low quartz (SiO<sub>2</sub>), Al–S defect pair (AlSi–SO), charge +2, spin 1/2, about C1 symmetry, nucleus: Al with 4 O at 1.66 to 1.92 Å and 1 Si at 2.62 Å, part of the defect, 3.57 Å from the atom with the most spin by HSE → net spin on the atom (in its Voronoi cell) 0.000 electrons
beta-Si<sub>3</sub>N<sub>4</sub>, Hf–O defect pair (HfSi–ON), charge 0, spin 1/2, on the N site with 3 Si at a mean 1.73 Å, about Cs symmetry, nucleus: Si with 4 N at 1.66 to 1.76 Å, 3.05 Å from the atom with the most spin, mean of 2 alike by r²SCAN on HSE06 geometries (remark: this charge is never the stable one) → net spin on the atom (in its Voronoi cell) 0.015 electrons